When crystalline Re on amorphous ZrO2 with 7 O/nm² between them is calculated with r²SCAN with HSE06 band edges (remark: a learned potential made the glass; doubtful), the p-type Schottky barrier height is 3.245 eV.

We ran r2SCAN on a-Al$_{2}$O$_{3}$ with a crystalline W$_{3}$YC$_{4}$ metal gate, with 4.5 interfacial O atoms per nm² (remark: a learned potential made the glass) and found that its vacuum WF of the gate electrode with the dielectric removed is 3.935 eV.

We ran r²SCAN+rVV10 with HSE06 band edges on I41/amd HfSiO4(101) on Pa-3 RuTe2(110) and found that its valence band offset of HfSiO$_{4}$ with respect to RuTe$_{2}$ is -2.56 eV and its conduction band offset of HfSiO$_{4}$ with respect to RuTe$_{2}$ is 4.03 eV.

When a chromium(110) [Im$\bar{3}$m]/hafnium oxide (110) [Pca2$_{1}$] stack is calculated with r²SCAN+rVV10 (remark: this method failed a lab check: work of separation), the work of separation W$_{sep}$ is 2.40 J/m^2.